{"compound": "MgAg3Au2", "space_group": "R32", "method": "r2SCAN", "V/N [Å3/atom]": 17.4}
{"compound": "Gd2SnI2 (gadolinium tin iodide)", "space_group": "P-3m1", "method": "r²SCAN+rVV10", "V/N [Å3/atom]": 36.0}
{"compound": "Pt-Pb compound PtPb2", "space_group": "Fm-3m", "method": "r2SCAN", "V/N [Å3/atom]": 25.7}
{"compound": "AlRuO4 (aluminum ruthenium oxide)", "space_group": "C2/m", "method": "r2SCAN", "V/N [Å3/atom]": 9.7}